{"compound": "β-Si3N4(0001) with 6.0 NH2 and 6.0 NH per nm²", "system": "N atom (in H4NSi; bonded to 2 H and Si; accepting an H bond from N) of the adsorbed product of the step N-SiH2I* + NH3 → N-SiH2(NH2)* + HI (earlier: SiH2I2 binds at N-H and loses I as HI), coverage 0.67 per nm²", "method": "r2SCAN+rVV10", "remark": "the product may have lower forms", "internuclear distance of the nitrogen-hydrogen bond [Å]": 1.01, "internuclear distance of the nitrogen-silicon bond [Å]": 1.73, "d(H···A) of the H-bond accepted from N [Å]": 2.28, "vertical position with respect to the top non-H surface atom prior to adsorption [Å]": 2.2}